Computed values

In2PSb (space group P-4m2, no. 115)
functional: r2SCAN
formation energy: -0.26 eV per atom

TlGaSeTe (space group P3m1, no. 156)
functional: PET-OMAD-S+D3(BJ) (machine-learned potential)
formation energy: -0.17 eV per atom

B3Sb2As (space group Imm2)
functional: PBEsol+D3(BJ)
remark: doubtful: it includes the strain energy of another functional's geometry
formation energy: 0.26 eV per atom

IrV3O8 (space group C2/m)
functional: BLYP
remark: doubtful: it includes the strain energy of another functional's geometry
formation energy: -2.07 eV per atom

Cu2MgHfO4 (space group P-3m1, no. 164)
functional: PBE
formation energy: -1.77 eV per atom

Y3Fe6Al2 (space group Im-3m, no. 229)
functional: PBE
formation energy: -0.18 eV per atom

SnSi3O8 (space group C2/m, no. 12)
functional: r2SCAN
formation energy: -2.53 eV per atom

SnO2 (space group Fd-3m)
functional: PBEsol+D3(BJ)
formation energy: -1.21 eV per atom
experiment: SnO2 (rutile, P42/mnm): formation enthalpy = -138.8 kcal/mol, or -2.006 eV/atom

Fe2AuGa (space group P4/mmm, no. 123)
functional: PBEsol
formation energy: 0.04 eV per atom

Si11GeN16 (space group P1, no. 1)
functional: PBE+D3(BJ)
remark: doubtful: it includes the strain energy of another functional's geometry
formation energy: -1.08 eV per atom

niobium pentoxide (space group Cmmm, no. 65)
functional: PBE
formation energy: -2.69 eV per atom
experiment: Nb2O5 (phase not stated): formation enthalpy = -455.2 kcal/mol (298 K, combustion calorimetry)

sodium iodide (space group Cmmm, no. 65)
functional: r2SCAN+D4
remark: doubtful: it relaxed to a cell whose proportions differ from the given one's by over 8%
formation energy: -1.53 eV per atom
experiment: NaI (Fm-3m): formation enthalpy = -287.8 kJ/mol (298 K)

SrAl2ZrO6 (space group R32, no. 155)
functional: PW91
remark: doubtful: it includes the strain energy of another functional's geometry
formation energy: -3.10 eV per atom

CoRuSi2 (space group P4/mmm)
functional: r2SCAN
remark: doubtful: it includes the strain energy of another functional's geometry
formation energy: -0.44 eV per atom

cubic Rb3Bi
functional: r2SCAN
formation energy: -0.47 eV per atom

lanthanum yttrium oxide (space group P3m1, no. 156)
functional: rSCAN
formation energy: -3.80 eV per atom

KMnGaF6 (space group Imma, no. 74)
functional: PBE+U
formation energy: -3.01 eV per atom

ScYN2 (space group P4/mmm, no. 123)
functional: LDA
formation energy: -2.20 eV per atom

Zr2Sn2S5Se3 (space group Pm)
functional: r2SCAN+D3(BJ)
formation energy: -1.08 eV per atom

Ta2SiS (space group Amm2, no. 38)
functional: PBE
formation energy: -0.21 eV per atom

Ga2BP3 (space group Cc, no. 9)
functional: PET-OMAD-S (machine-learned potential)
formation energy: -0.32 eV per atom

CoPtNi2Si4 (space group Pm, no. 6)
functional: PET-OMat-S (machine-learned potential)
formation energy: -0.54 eV per atom

wurtzite zinc sulfide
functional: PBEsol
formation energy: -0.82 eV per atom
experiment: ZnS (cubic, F-43m): formation enthalpy = -205.2 kJ/mol (298 K)

ZnGeO2 (space group P4mm, no. 99)
functional: rev-vdW-DF2
formation energy: -1.14 eV per atom

ZrTeS5 (space group Amm2, no. 38)
functional: PBEsol
formation energy: -0.40 eV per atom

Sr2HfRuO6 (space group I4/m, no. 87)
functional: PBEsol
formation energy: -2.71 eV per atom

gadolinium hexaboride (space group Pm-3m, no. 221)
functional: PBE
formation energy: -0.46 eV per atom

Ru2CoNiSi8 (space group R-3m)
functional: AM05
remark: doubtful: it includes the strain energy of another functional's geometry
formation energy: -0.44 eV per atom

Ru2Co3Ag5 (space group P-6m2)
functional: PBE
formation energy: 0.20 eV per atom

WGeSiO6 (space group P2, no. 3)
functional: PBE
formation energy: -2.00 eV per atom

NbSbBr (space group P3m1, no. 156)
functional: rev-vdW-DF2
formation energy: -0.37 eV per atom

TlMnVF7 (space group Cmcm, no. 63)
functional: PBE+U
formation energy: -2.83 eV per atom